Computed values

- ZrCp(NMe2)3 adsorbed on bare W(110), coverage 0.88 per nm², intact: rev-vdW-DF2 shortest adsorbate–surface N–W distance 2.26 Å